At the r2SCAN level, Cu2Ag2Au5 (space group C2/m) shows a unscreened plasma energy of free electrons of 7.51 eV, a least unscreened plasma energy over polarisations of 7.12 eV, a plasmonic quality −ε1/ε2 at 633 nm of 1.6, a sunlight absorbed by an opaque piece of 22 %, a daylight through a 10 nm film of 43 % and a width of hyperbolic range of 0.00 eV.
At the r2SCAN+rVV10 level, Zr3Bi2Sb (space group Cmcm) shows a unscreened plasma energy of free electrons of 2.33 eV, a least unscreened plasma energy over polarisations of 2.18 eV, a lowest plasmon of 16.77 eV, a sunlight absorbed by an opaque piece of 49 %, a daylight through a 10 nm film of 23 % and a width of hyperbolic range of 0.00 eV.
At the r2SCAN level, La3MgPd8 (space group R3m) shows a unscreened plasma energy of free electrons of 2.59 eV, a least unscreened plasma energy over polarisations of 2.23 eV, a lowest plasmon of 9.63 eV, a plasmonic quality −ε1/ε2 at 633 nm of 0.12, a sunlight absorbed by an opaque piece of 43 % and a daylight through a 10 nm film of 26 %.
According to r2SCAN+rVV10, La4SnPS2 (space group P2/m) has a unscreened plasma energy of free electrons of 3.02 eV, a least unscreened plasma energy over polarisations of 2.95 eV, a lowest plasmon of 11.74 eV, a sunlight absorbed by an opaque piece of 65 %, a daylight through a 10 nm film of 51 % and a width of hyperbolic range of 0.00 eV.